Cu$_9$In$_{11}$Se$_{20}$ (I$\bar{4}$)
functional: r²SCAN+rVV10
m$_e$*: 1.00 m₀

NaLi$_2$SbCl$_6$ (R3)
functional: r2SCAN meta-GGA
E$_{form}$: -1.64 eV per atom

YPd$_8$P$_2$ (C2/m)
functional: r2SCAN meta-GGA
imaginary dielectric function ε$_2$ (interband only) at 0.5 eV: 68
imaginary dielectric function ε$_2$ (interband only) at 0.75 eV: 53
imaginary dielectric function ε$_2$ (interband only) at 1 eV: 42
imaginary dielectric function ε$_2$ (interband only) at 1.25 eV: 33
imaginary dielectric function ε$_2$ (interband only) at 1.5 eV: 28
imaginary dielectric function ε$_2$ (interband only) at 2 eV: 18

Zr$_2$SbSe$_2$ (R$\bar{3}$m)
functional: r²SCAN+rVV10
electric field gradient V$_{zz}$ at Zr: 0.32 ×10²¹ V/m²
asymmetry parameter of the electric field gradient at Zr: 0.00
magnitude of the Zr quadrupole coupling constant: 1.35 MHz
highest zero-field quadrupole resonance frequency of the Zr nuclei: 0.404 MHz
electric field gradient V$_{zz}$ at Sb: -6.20 ×10²¹ V/m²
asymmetry parameter of the electric field gradient at Sb: 0.00

EuPdSi (P213)
functional: r2SCAN meta-GGA
partial DOS of Eu 5d states at E$_F$ per eV and Eu atom: 0.20
partial DOS of Eu 4f states at E$_F$ per eV and Eu atom: 0.91
partial DOS of Pd 4d states at E$_F$ per eV and Pd atom: 0.072
partial DOS of Si 3p states at E$_F$ per eV and Si atom: 0.19

Zr$_2$PdAl$_3$ (R$\bar{3}$m)
functional: r2SCAN meta-GGA
imaginary dielectric function ε$_2$ (interband only) at 3 eV: 12
imaginary dielectric function ε$_2$ (interband only) at 5 eV: 10

Ba5Ga5Si (P-6m2)
functional: r2SCAN meta-GGA
Si 3p orbital occupancy per atom: 4.2
band center ε_3p − E$_F$ of occupied Si states: -0.96 eV

C$_{15}$H$_{13}$ClO$_4$ (P$\bar{1}$)
functional: r²SCAN+rVV10 shifted to the HSE06 gap
threshold energy for direct absorption of 1 per micrometer: 3.49 eV
calculated excess of the optical onset over the energy gap: 0.07 eV
threshold energy for direct absorption of 10 per micrometer: 3.55 eV
direct-transition absorption coefficient α(589 nm): 0.00 per μm
ideal solar cell efficiency for a 0.5 μm thick absorber with direct absorption only: 1.3 %

TiAs (P6$_3$/mmc)
functional: r2SCAN meta-GGA
rigidity modulus: 79.4 GPa
tensile modulus: 197 GPa
Poisson's ratio ν: 0.24
mass density: 5.90 g/cm^3
modulus of hydrostatic compression: 127 GPa
universal anisotropy index A^U: 0.63

Fr$_6$NiSi$_2$O$_8$ (P$\bar{1}$)
functional: HSE06 hybrid DFT
calculated smallest direct band-gap energy E$_g$,dir: 3.59 eV
calculated E$_{gap}$ with SO coupling: 3.51 eV

Y$_2$In$_3$Si (Pmm2)
functional: r2SCAN meta-GGA
reflectance at 450 nm: 56 %
reflectance at 550 nm: 58 %
reflectance at 633 nm: 59 %
reflectance at 650 nm: 59 %

ThNi$_2$P$_2$ (P4/nmm)
functional: r2SCAN meta-GGA
ρλ along the worst axis: 39.6 ×10⁻¹⁶ Ω m²